We ran DFT (r2SCAN) on a P vacancy near the interface between Al₂O₃ and In-terminated InP(001) (2.0 Å below interface 1 on the InP side, top Al₂O₃/cation-terminated InP(001) interface) (remark: one site in one model; includes a wider rearrangement of the stack; the same calculation in HSE06 missed its lab check) and found that its +1/0 CTL relative to the InP VBM is 0.88 eV and its 0/-1 CTL relative to the InP VBM is 0.99 eV.

When an O vacancy near the interface of HfO2 on In-terminated InP(001) (0.3 Å into the amorphous HfO2 from interface 1, the upper cation-terminated (001) face of InP against HfO2, at a site bonded to 1 Hf + 2 In) is calculated with HISS (remark: one site in one model; a metastable level in HSE06; includes a wider rearrangement of the stack; the same calculation in HSE06 missed its lab check), the +1/0 CTL relative to the InP VBM is 0.94 eV.